Q: What does r²SCAN give for InAu11Y (space group C2/m, no. 12)?
A: The states at the Fermi level per eV per atom of its element (Y 4d) is 0.66, the states at the Fermi level per eV per atom of its element (Au 5d) is 0.087, the states at the Fermi level per eV per atom of its element (In 5s) is 0.094 and the states at the Fermi level per eV per atom of its element (In 5p) is 0.45.

Q: What does r²SCAN give for Ba2Au3AlGe4 (space group P-4m2)?
A: The states at the Fermi level per eV per atom of its element (Ba 5d) is 0.33, the states at the Fermi level per eV per atom of its element (Au 5d) is 0.12, the states at the Fermi level per eV per atom of its element (Al 3p) is 0.13, the states at the Fermi level per eV per atom of its element (Ge 4s) is 0.039 and the states at the Fermi level per eV per atom of its element (Ge 4p) is 0.43.